First-principles data

According to HISS, AgSnZnMnSe4 in C2 (all spins aligned parallel) has a magnetic moment of 0.51 μB/atom. According to PET-OMat-S (machine-learned potential), Cs2UI6 in Fm-3m has a formation energy of -1.37 eV/atom. According to r2SCAN, InNiGaF6 in P312 has a magnetic moment of 0.22 μB/atom. According to LDA, VSnO2 in R-3m has a density of states within about 0.2 eV of the Fermi level of 0.940 states/eV per atom, a mean Fermi velocity of 2.123 10⁵ m/s, a spin polarisation near the Fermi level of 89.48 % and a largest spin moment on one atom of 1.676 μB.